[revTPSS] rhombohedral lead tin selenide PbSnSe₂ (space group R3̄m, no. 166), (112̄0) surface plane, slab thickness = 4.3 Å: valence band maximum below the vacuum level = 4.67 eV
[PBE+D3(BJ)] hexagonal indium gallium telluride InGaTe₂ (space group P6₃mc, no. 186), 2D sheet, thickness of 2 layers (remark: doubtful): valence band maximum below the vacuum level = 4.89 eV